{"formula": "α-aluminium oxide", "case": "interstitial hydrogen atom paired with an interstitial hydrogen atom, charge -1, spin 1/2, about C1 symmetry, nucleus: Al with 6 O at 1.87 to 2.00 Å and 1 H at 1.91 Å, 1.91 Å from the atom with the most spin", "xc": "DD-PBE0 on HSE06 geometries", "remark": "this charge is never the stable one; the isotropic part lacks core polarization", "isotropic ²⁷Al HFCC [MHz]": -29.3, "²⁷Al dipolar hyperfine coupling b (A∥ = a_iso + 2b) [MHz]": 3.25}